Q: What does HSE06 ΔSCF on r2SCAN geometries give for iridium on the hafnium site (Ir<sub>Hf</sub>) in monoclinic HfO<sub>2</sub> (P2<sub>1</sub>/c, No. 14) (charge -3, atom: Ir with 4 O at 2.01 to 2.08 Å and 1 Hf at 2.66 Å, part of the defect) (remark: such values missed their lab check, which had only other elements; the frozen core may make Ir's shifts too large)?
A: The core-level Ir 4f binding-energy shift (relative to Ir on Hf's site at charge -1) is -3.01 eV.